Calculated properties

When La substituting for Y (site 2 of 2) in YHBrI (P-6m2) (1 in 8) is calculated with HSE06+D3(BJ), the substitution energy is -0.08 eV.
When a (001)-oriented surface of Al8 Au1 (I4/mmm, no. 139) (t_film = 8.0 Å) is calculated with DFT-PBEsol, the surface energy γ is 1.10 J/m^2.
When a neutral Eu vacancy in EuHgSnS4 (Ama2) (28-atom cell) is calculated with DFT-r2SCAN, the N(E) within ~0.4 eV of EF is 0.556 states/eV per atom, the degree of spin polarisation around EF is 58.97 %, the net magnetic moment of the simulation cell (spin only) is 19.17 μ_B and the largest atomic spin magnetic moment is 6.618 μ_B.
When a (11-20)-oriented surface of Mg1 Pb1 S3 Sn1 (P3m1, no. 156) (t_film = 9.9 Å) is calculated with SCAN+rVV10, the CBM depth below vacuum is 3.62 eV.